1. tetragonal Ru₃Co₂ [I4/mmm, No. 139], +2.4% uniaxial strain along [001], other dimensions held: HSEsol (remark: doubtful: the cells may be in different spin or electronic states, so their differences needn't come from the stated change) net spin moment 1.24 μB per atom
2. monoclinic MnN₂Se₂ [C2/m, No. 12], spins up-up-down: DFT (LDA) net spin moment 0.18 μB per atom
3. trigonal CoAg₂CuIn₂ [P3m1, No. 156]: DFT-PBEsol net spin moment 0.13 μB per atom
4. trigonal HfTiVSe₆ [P3m1, No. 156]: HSE12s net spin moment 0.11 μB per atom